Simulation summary

We ran PBE0-D3(BJ) on r2SCAN+rVV10 geometries on one H2 molecule in amorphous phase of Ta3N5 (at the minimum-energy site of one simulation cell, centre 2.44 Å from the closest atom of the guest-free glass, closest contact H···N = 2.24 Å) (remark: not checked against measurements; a learned potential made the glass; for the intact gas, which may also react with the glass) and found that its solution energy E_sol (gas-phase reference, negative = bound) is -0.22 eV.
When the reaction O-H* + Ta(NtBu)(NEtMe)3 → O-Ta(NtBu)(NEtMe)2* + HNEtMe (first ligand exchange) on α-cristobalite SiO2(101) with 4.9 single silanols per nm² (1.63 nm² cell) is calculated with r2SCAN+rVV10 (remark: not checked against measurements), the adsorption energy E_ads of the reactant (negative = exothermic) is -1.20 eV, the energy of reaction ΔEr (reactants and products both separated) is -1.45 eV, the ΔE_rxn (separated reactants → separated products, best site found) is -1.67 eV, the ΔE_rxn from separated reactants to products still adsorbed on the surface is -1.94 eV and the volatile by-product desorption energy is 0.49 eV.
We ran DFT (r2SCAN) on an O atom (bonded to 4 In; 2.61 Å from the defect) at an O vacancy holding one H (charge -1; as H on metal; the missing O was bonded to 3 In; nearest metals In at 1.7 Å, In at 1.9 Å, In at 2.3 Å, Zn at 3.0 Å and In at 3.8 Å) in amorphous In-Zn-O with In:Zn = 5:1 (remark: such values missed their lab check; a learned potential made the glass; it may ionize in a larger cell; metals trap two of the electrons, and in HSE06 such forms are almost never as stable as charge +1) and found that its NQCC C_Q for ¹⁷O is 2.29 MHz and its electric field gradient asymmetry parameter is 0.72.
We ran r2SCAN+rVV10 on rock salt Al0.75Sc0.25N with Hf on 2.08% of the cation sites and C on 2.08% of the anion sites (stress-free, one quasi-random Al35Sc12HfCN47 cell) and found that its mean net Bader charge of Al is 2.53 e, its mean net Bader charge of Sc is 1.89 e, its mean net Bader charge of Hf is 2.33 e, its mean net Bader charge of N is -2.36 e and its mean net Bader charge of C is -2.61 e.
We ran r2SCAN on HSE06 geometries on carbon on the oxygen site next to yttrium on the hafnium site in monoclinic hafnium(IV) oxide (space group P21/c) (charge 0, spin 1/2, on the O site with 3 Hf at a mean 2.08 Å, about C1 symmetry, nucleus: Hf with 7 O at 2.04 to 2.24 Å, 3.15 Å from the atom with the most spin) (remark: the isotropic part lacks core polarization) and found that its Hf-177 isotropic HFCC is 24.3 MHz and its ¹⁷⁷Hf dipolar HFC A_dip (A∥ = A_iso + 2A_dip) is 1.56 MHz.
When magnesium on the gallium site next to sulfur on the oxygen site in beta-gallium sesquioxide (space group C2/m) (charge 0, spin 1/2, on the O site with 3 Ga at a mean 1.91 Å and the Ga site with 6 O at a mean 2.00 Å, about C1 symmetry, nucleus: O with 3 Ga at 1.88 to 2.04 Å, 2.49 Å from the atom with the most spin) is calculated with DD-PBE0 on HSE06 geometries (remark: this charge is never the stable one), the ¹⁷O A_iso is -91.1 MHz, the axial component of the ¹⁷O hyperfine tensor, (A∥ − A_iso)/2 is -43.0 MHz, the ¹⁷O quadrupole coupling constant is 3.74 MHz and the atomic spin population (Voronoi partitioning) is 0.259 electrons.
When the reaction TiCpCl3* → Ti(cyclo[CCHCHCHCH])Cl3* + H* on Si/Ti-terminated C54-TiSi2(131) (axes a < b < c) is calculated with r2SCAN+rVV10//rev-vdW-DF2 (remark: the same calculation in rev-vdW-DF2 missed its lab check; the barrier may be too low, as DFT didn't follow the whole path; a much lower path may exist; it probably has a faster way to split), the energy barrier for the surface reaction from the adsorbed initial state is 1.66 eV and the ETS − E(gas-phase reactant) is -1.25 eV.
When gaseous TiCl3(NH2) (name: amidotrichlorotitanium) is calculated with G0W0@ωB97X-D3(BJ)//ωB97X-D3(BJ) (remark: not checked against measurements), the EB of occupied level 7 (numbered from the HOMO, degenerate levels grouped) is 13.1 eV, the EB of occupied level 8 (numbered from the HOMO, degenerate levels grouped) is 13.5 eV, the EB of occupied level 9 (numbered from the HOMO, degenerate levels grouped) is 14.5 eV, the EB of occupied level 10 (numbered from the HOMO, degenerate levels grouped) is 17.6 eV, the EB of occupied level 11 (numbered from the HOMO, degenerate levels grouped) is 24.6 eV and the EB of occupied level 12 (numbered from the HOMO, degenerate levels grouped) is 27.1 eV.
We ran B3LYP-D4/C-PCM with no outer waters on [Sn(H3SiO4)(OH)4(H2O)]− in water (octahedral, singlet, ligand bound by 1 O, protonated at O ×3; ligand, in any protonation state: silicate) and found that its length of the tin–oxygen bond to the ligand is 2.075 Å, its shortest Sn–O(hydroxo) bond distance is 2.039 Å, its length of the longest tin–hydroxide bond is 2.070 Å and its r(Sn–O_water) is 2.342 Å.
When the reaction AlH3(N(CH3)3)* → AlH3* + N(CH3)3* on Al/Sc-terminated Al3Sc(111) precovered with 2.5 acac per nm² (2.03 nm² cell, acac: acetylacetonate) is calculated with harmonic transition-state theory on rev-vdW-DF2 (remark: this method missed its lab check on clean surfaces' barriers; the barrier may be too high, as the path starts above the reactants' lowest state; may be too fast, as any rise to the separated fragments isn't counted), the log10 of the reactive sticking coefficient at 300 °C, neglecting site blocking by the layer is -8.5.
When the reaction MoH2Cp2* → MoH2(Cp)* + (Cp)* on Mo(110) is calculated with r2SCAN+rVV10//rev-vdW-DF2 (remark: the same calculation in rev-vdW-DF2 missed its lab check; it probably has a faster way to split), the ETS − E(gas-phase reactant) is -4.72 eV.
We ran hybrid DFT (HSE06) on a V_O–H complex near the m-HfO2(001)/a-SiO2 interface (defect depth 2.5 Å from interface 1, host m-HfO2) (remark: one site in one model; includes a wider rearrangement of the stack; not checked against measurements) and found that its binding energy with respect to atomic H (positive = exothermic binding), q = -1 → -1 is 3.07 eV and its binding energy (positive if bound) relative to a free H atom (Fermi level at the CBM of monoclinic HfO2) is 2.89 eV.
When the gas-phase protolysis GeCl3OCH3 + CH3OH → GeCl2(OCH3)2 + HCl is calculated with ωB97X-D3(BJ), the singlet TS entropy relative to isolated reactants (T = 298 K, p = 1 bar) is -178.3 J/(mol K) and the zero-point energy correction to the activation enthalpy from separated reactants (singlet pathway) is -0.4 kJ mol⁻¹.
When interstitial H near the interface of HfO2 on GaN(0001) (1.0 Å into the amorphous HfO2 from interface 1, the Ga face, (0001), of GaN against HfO2, bonded to 1 O at charge +1, bonded to 2 Hf at charge -1) is calculated with DFT (r2SCAN) (remark: one site in one model; the H stays a proton, with its electrons on the stack's own atoms; not converged with the cell's size; the same calculation in HSE06 missed its lab check), the U_eff (q = 0) is -2.41 eV.
We ran B2GP-PLYP-D3(BJ)//ωB97X-D3(BJ) on the gas-phase dissociative electron attachment e⁻ + Zr(NCO)(NMe2)3 → Zr(NMe2)3⁻ + NCO (remark: not checked against measurements) and found that its thermochemical reaction threshold ΔE(0 K) is 5.45 eV.
When a Zn atom (neighbours O at 1.88, 1.99, 2.00 and 2.03 Å; nearest metal Zn at 2.76 Å) in amorphous In-Ga-Zn oxide (In:Ga:Zn = 2:1:3) (defect-free, quenched sample 5) is calculated with LAK ΔSCF on r2SCAN geometries (remark: not checked against measurements; a learned potential made the glass), the Zn 2p core-level shift (CLS) from the mean Zn binding energy in the pristine film is -0.22 eV.
We ran hybrid DFT (HSE06) on extra O atom at an interstitial site near the amorphous HfO2/amorphous In2O3 interface (1.4 Å deep in the a-In2O3 layer measured from interface 1, with bonds to 2 In and 1 O when charged +2, and to 4 In when charged -2) (remark: one site in one model; a metastable level; the glass itself may hold the carrier; not converged with the cell's size; this method missed its lab check) and found that its thermodynamic transition level ε(-1/-2) relative to the valence band maximum of amorphous In2O3 is 1.15 eV, its CTL (-1/-2) depth below the a-In2O3 CBM is 0.89 eV, its thermodynamic transition level ε(-1/-2) relative to the valence band maximum of amorphous HfO2 is 1.42 eV and its CTL (-1/-2) depth below the a-HfO2 CBM is 4.13 eV.
We ran PBEsol at r2SCAN's lattice on Ga on Al's site next to interstitial H in theta-Al2O3 (space group C2/m) (charge -1, C1 symmetry, local vibrational mode: the 3rd highest of 3, a bend or wag of H across its bonds to Al and Al) and found that its harm. freq. is 1166 cm-1.
We ran DFT (PBEsol) on randomly placed Ga atoms on Si sites in NiSi (space group Pnma) (12.0 per 100 lattice sites, or 24% of the Si sites) (remark: a cell changed shape, which a film might not allow) and found that its electronic density of states at the Fermi energy, N(EF) is 0.25 states/(eV atom).
When a Cl atom (bonded to 3 Pd of the surface) of reacted SiCl4 (split into Cl3Si (on Pd) and Cl (on Pd)) on clean (111) surface of palladium (θ = 0.95 nm⁻²) is calculated with RPBE ΔSCF on r2SCAN+rVV10 geometries (remark: not checked against measurements; other products may be lower), the Cl 2p3/2 BE shift (after adding the work function of the surface without adsorbates, reference: Cl attached to Si in SiCl4 vapor) is -3.43 eV.
We ran CCSD(T)//ωB97X-D3(BJ) on gaseous Te(CF3)2 (name: bis(trifluoromethyl)tellurium) (remark: not checked against measurements) and found that its ionization energy without geometry relaxation is 9.71 eV, its adiabatic ionization potential is 9.42 eV, its electron affinity (vertical) is 0.33 eV, its adiabatic electron affinity (AEA) is 1.23 eV and its vertical detachment energy (VDE) of the anion is 2.98 eV.
We ran r2SCAN+rVV10 on Hf0.25Zr0.75O2 in the tetragonal P42/nmc structure with Ga replacing 6.25% of the cations, charge-balanced by vacancies on 1.56% of the O sites (zero stress, one Zr23Hf7Ga2O63 special quasirandom structure (SQS)) and found that its average effective coordination number of O is 3.2 and its mean bond distance of O to its bonded neighbours is 2.125 Å.
When the Al(111)/wz-Al0.86B0.14N(0001)/Al(111) heterostructure under short-circuit conditions (film: 8 cation layers, single domain, alloy ordering: zigzag minority-cation chains, electrodes: FCC Al strained to film, interfaces: abrupt) is calculated with r2SCAN+rVV10 (remark: not checked against measurements; the electrode is strained by up to 5.2%; an electrode reconstructed), the fraction of the bulk out-of-plane polarization retained at the center of the film is 100 %.
We ran rev-vdW-DF2 on the reaction Rh(C2H4)2(acac)* → Rh(CH3C(O)CHC(CH2)O)(C2H4)2* + H* on Rh(111) precovered with 5.7 NH per nm² (1.57 nm² cell, acac: acetylacetonate) (remark: the barrier may be far too high, as the path may not begin at the reactant's lowest pose) and found that its dTS(C-H), breaking bond is 1.42 Å, its ν_imag of the transition state (magnitude, slab frozen) is 747 cm-1, its net adsorbate charge at the transition state from Bader analysis is -0.52 e and its zero-point vibrational energy correction to the forward reaction barrier is -0.21 eV.
When beryllium on the gallium site next to phosphorus on the nitrogen site in gallium mononitride (charge 0, spin 1/2, about Cs symmetry, nucleus: N with 1 Be at 1.73 Å and 3 Ga at 1.96 to 1.97 Å, 2.99 Å from the atom with the most spin, mean of 2 alike) is calculated with r2SCAN on HSE06 geometries (remark: in a test radical the isotropic part was over 25% off the all-electron value), the isotropic part of the nitrogen-14 hyperfine tensor is 12.2 MHz and the axial part b of the ¹⁴N hyperfine interaction (A∥ = a_iso + 2b) is 4.05 MHz.
When the elementary step MoF* → Mo* + F* on the Si-terminated Mo3Si(110) surface bearing 14.8 pre-adsorbed Si per nm² (1.35 nm² of surface per periodic cell) is calculated with harmonic transition-state theory on RPBE//rev-vdW-DF2 (remark: the surface itself rearranges; the layer has a lower arrangement that the search missed; the barrier may be too high, as the path starts above the reactants' lowest state; the saddle has no imaginary mode on a rigid slab; a lower path, on which other bonds change too, may exist), the log10 of the forward rate constant in s⁻¹ at 200 °C is 1.7, the log10 of the forward rate constant in s⁻¹ at 300 °C is 3.5 and the log10 of the forward rate constant in s⁻¹ at 400 °C is 4.8.
When an O atom (neighbours Ga at 1.86 Å (which has 4 O), Zn at 1.92 Å (4 O), In at 2.15 Å (5 O); 2.91 Å from the defect) at an O vacancy (charge 0; the missing O was bonded to 3 In; nearest metals In at 1.7 Å, In at 2.0 Å, In at 2.3 Å, Ga at 3.0 Å and Ga at 3.5 Å) in a-InGaZnO (In:Ga:Zn = 3:2:1) (broadening = 1 eV, energy calibrated to expt. ZnO peak) is calculated with r2SCAN with a full core hole (remark: such values missed their lab check; a learned potential made the glass), the E_onset (O K-edge, σ = 0.25 Mb) is 531.56 eV, the normalized first moment of the O K-edge XAS spectrum over 528–548 eV is 538.66 eV, the energy of the 1st of 2 peaks in the oxygen K-edge X-ray absorption spectrum is 535.7 eV and the energy of the 2nd of 2 peaks in the O K-edge XANES is 544.5 eV.
We ran HISS + transition-state theory with a kT/h prefactor on a Ge3≡Ge• dangling bond near the GeO2/Ge(110) interface (0.9 Å into the Ge from interface 1, total charge 0, reaction: Ge• + H2 → Ge-H + H) (remark: one path at one site in one model; the released atom ends up bonded, not free; may include a change elsewhere in the stack; not checked against measurements) and found that its log10(kf/s⁻¹) with zero-point energy correction at 125 °C is -0.8, its log10(kf/s⁻¹) with zero-point energy correction at 400 °C is 5.0, its log10 of the ZPE-corrected reverse rate constant in s⁻¹ at 125 °C is 0.7 and its log10 of the ZPE-corrected reverse rate constant in s⁻¹ at 400 °C is 5.9.
We ran DFT (r2SCAN) on an In atom (bonded to 4 O and 1 H; to 5 O without the defect; 1.90 Å from the defect) at an O vacancy holding one H (charge -1; as H on metal; the missing O was bonded to 2 In and 1 Ga; nearest metals Ga at 1.8 Å, In at 2.0 Å, In at 2.4 Å, In at 3.4 Å and In at 3.5 Å) in amorphous In-Ga-O with In:Ga = 2:1 (remark: such values missed their lab check, which had only other elements; a learned potential made the glass; it may ionize in a larger cell; metals trap two of the electrons, and in HSE06 such forms are almost never as stable as charge +1; includes a lasting rearrangement of the glass) and found that its ¹¹⁵In quadrupolar coupling constant C_Q is 281 MHz and its electric field gradient asymmetry parameter is 0.20.
We ran ωB97M-V/SMD//B3LYP-D4 on the aqueous cleavage of the Si-O bond of Si(NH2)3-OSiH3 (a cluster model of silicon oxynitride) by HF with H3PO4 (3 further explicit waters, etchant at 1 mol/L, its parts already together, associative path) (remark: this method missed its lab check) and found that its Gibbs energy of the fourth transition state relative to the separated reactants, Si-O forms and H transfer, 25 °C is -39.9 kJ mol⁻¹, its ΔG of adduct intermediate IM4 with respect to the separate reactants at 25 °C is -141.3 kJ mol⁻¹, its Gibbs energy of the fifth transition state relative to the separated reactants (Si-O breaks and 2 H transfers, 25 °C) is -43.9 kJ/mol and its Gibbs free energy change from the separated reactants to the product complex at 25 °C is -85.1 kJ mol⁻¹.
When the decomposition of Co(CO)4* to Co(CO)3* + CO* on C2H5-covered Al/Co-terminated CoAl(110) at 3.3 C2H5/nm² (0.91 nm² of surface per periodic cell) is calculated with harmonic transition-state theory on rev-vdW-DF2 (remark: this method missed its lab check on clean surfaces' barriers; the barrier may be too high, as the path starts above the reactants' lowest state; may be too fast, as any rise to the separated fragments isn't counted), the log10 of the reactive sticking coefficient at 300 °C, neglecting site blocking by the layer is 0.0.
When interstitial Ag in amorphous BN with sp²-hybridized bonding (q = +1, EF = Eg/2 above the VBM, average of the lowest-energy sites of all cells) is calculated with PBEsol on r2SCAN geometries (remark: not checked against measurements; the glass is a bond-switching model; the glass settled further in some cells), the E_sol (ref. bulk Ag) is 1.16 eV and the E_sol vs. isolated Ag atom is -1.93 eV.